According to DFT (r2SCAN), MgPd₂Cu₂ [C2/m, #12] has a plasma frequency of 6.53 eV, a rms Fermi velocity of 8.08 ×10⁵ m/s, a resistivity times mean free path of 9.74 ×10⁻¹⁶ Ω m², a lowest plasma frequency of 6.42 eV, a highest plasma frequency of 6.65 eV and a resistivity times mean free path along best axis of 9.08 ×10⁻¹⁶ Ω m².